First-principles data

formula & symmetry & system & theory & energy of filled surface states above the top of the valence band [eV] & directionally averaged tensile surface stress [N/m] \\
\hline
Gd$_{3}$NOSe$_{2}$ & #12 & (1 0 0) surface, outermost layer Se, subsurface Gd & r2SCAN meta-GGA & 0.80 & 0.2 \\